We ran LAK on r2SCAN geometries on a Ga atom (with a share of the trapped electrons; neighbours O at 1.87, 1.91 and 1.98 Å; nearest metal Zn at 2.37 Å; 2.91 Å from the defect) at interstitial H (charge -1; as a hydroxyl; nearest metals Zn at 2.3 Å, Zn at 2.4 Å, Zn at 2.4 Å, Zn at 2.7 Å and Ga at 2.9 Å) in gallium zinc oxide (amorphous, 1 Ga per 2 Zn) (remark: such values missed their lab check; a learned potential made the glass; it may ionize in a larger cell; metals trap two of the electrons, and in HSE06 such forms are almost never as stable as charge +1; includes a lasting rearrangement of the glass) and found that its quadrupole coupling C_Q of ⁷¹Ga is 16.4 MHz and its field-gradient asymmetry η is 0.80.